According to PBEsol, copper at the coincidence-lattice interface of iridium (111) with the aluminum-terminated (0001) face of α-phase Al₂O₃ (one solute atom per 0.77 nm², matched at 3:1 surface cells, rotated by 30°, Al2O3 strained by -1.1% and -1.1%) (remark: the same calculation in r2SCAN missed its lab check; an idealized interface, with no sites tried inside the Al2O3; the cell's two interfaces act on each other across the thin layer) has a Rice-Wang change in the work of separation per solute atom (negative if embrittling) (solute on the Ir fracture surface) of -0.03 eV.